First-principles data

[r²SCAN+SOC] Ta5W4Ru (P4/mmm), (110) facet, 4.5 Å film (remark: doubtful: it includes the strain energy of another functional's geometry): surface energy σ = 3.08 J m-2
[SOGGA] InAl4P3Sb2 (R3m), (11-20) facet, 8.2 Å film: ionization energy = 5.05 eV
[HSE06] Ga2BP3 (P3m1): electron effective mass m* = 0.36 mₑ
[rev-vdW-DF2] MoSSe (P3m1), As on the Se site (site 1 of 3), 8.33% As (remark: doubtful: the moment doesn't fit the electron count, so bands are partly filled on this k-mesh): net spin magnetization integrated over the cell = 0.749 μ_B, maximum local spin moment = 0.101 μ_B
[HSEsol] MgZrRhNi (F-43m), neutral antisite Zr on the Mg sublattice, 32-atom cell: electronic density of states near the Fermi level (within about 0.4 eV) = 0.539 states/eV per atom
[r2SCAN] Ni6SiS2 (I4mm), neutral interstitial B, 36-atom cell: electronic density of states near the Fermi level (within about 0.4 eV) = 0.555 states/eV per atom
[PBEsol] HfCo6Ge4Si2 (P312), Pb on the Ge site (site 1 of 3), 1 in 12 (remark: doubtful: the cells may differ in a second way, such as a distortion that only some of them made, so their differences needn't come from the stated change): electronic density of states near the Fermi level (within about 0.4 eV) = 0.667 states/eV per atom
[PET-MAD-S 1.6 (machine-learned potential)] RhAg3Zn4 (P4/mmm): c44 = 65.25 GPa, Poisson's ratio (Voigt–Reuss–Hill average) = 0.345, speed of sound (longitudinal, polycrystalline) = 3.954 km s⁻¹, shear sound speed (polycrystalline) = 1.924 km s⁻¹, θD from elastic constants = 261.0 K
[r2SCAN] CsRbAgP (Ama2): directionally averaged hole effective mass (harmonic mean) = 1.837 mₑ, G_Hill = 7.95 GPa, modulus of elasticity (Hill average) = 21.14 GPa, Poisson's ratio (Voigt–Reuss–Hill average) = 0.330, speed of sound (longitudinal, polycrystalline) = 2.655 km s⁻¹, shear sound speed (polycrystalline) = 1.338 km s⁻¹
[r²SCAN+SOC] Zr5Mo (P4/mmm), (101) surface, 9.5 Å film: electronic density of states near the Fermi level (within about 0.2 eV) = 1.402 states/eV per atom
[r2SCAN] MnCr2TeO8 (Cmmm) (remark: not the ground state): magnetic moment per atom = 0.75 Bohr magnetons per atom
[PBEsol] ZrSnS4 (P21): directionally averaged hole effective mass (harmonic mean) = 1.172 mₑ, G_Hill = 28.80 GPa, modulus of elasticity (Hill average) = 76.88 GPa, Poisson's ratio (Voigt–Reuss–Hill average) = 0.335, speed of sound (longitudinal, polycrystalline) = 5.152 km s⁻¹
[LDA] purple gold (AuAl2), Ru on the Au site, 1 in 8 (remark: doubtful: it includes the strain energy of another functional's geometry): substitutional energy = 0.48 eV
[r2SCAN] VMnRuCo (F-43m), (110) facet, 4.1 Å film (remark: doubtful): magnetic moment per atom = 1.10 Bohr magnetons per atom
[BEEF-vdW] HfAu5 (C2/m), (100) facet, 17.6 Å film (remark: doubtful: it includes the strain energy of another functional's geometry): surface energy σ = 0.92 J m-2
[PBEsol] La3RhAl3Ge2 (P31m), neutral La vacancy, 27-atom cell, from the pure elements: formation energy = 3.47 eV